Crystal  Space group  Functional  Cell volume per atom [A^3/atom]
orthorhombic Li7N2Cl  Imm2, no. 44  r2SCANh  10.1
Mn3Ni2Sb2  P-4m2  r2SCAN  15.9
hexagonal BaAuPb  P63/mmc, no. 194  r2SCAN  33.0
orthorhombic Ca3Bi2  Cmc21, no. 36  r2SCAN+rVV10  34.1
tetragonal Mn2FeIr  P4/mmm, no. 123  r2SCAN  13.2
BaAuGe2Si  I4mm  r2SCAN  21.9
tetragonal LaPt2Si2  I4/mmm, no. 139  PBE  18.9
rhombohedral BaSrThHfO6  R3, no. 146  r2SCAN  16.0